## PtF6 adsorbed on Si-terminated PtSi(011) (axes b < a < c) precovered with 3.8 CH3 per nm², 1.58 nm² cell
rev-vdW-DF2 results
remark: an adsorbed state may be short-lived; it may split as it lands
shortest bond from adsorbate F to surface Si: 1.68 Å
longest Pt-F bond length within the adsorbate: 2.20 Å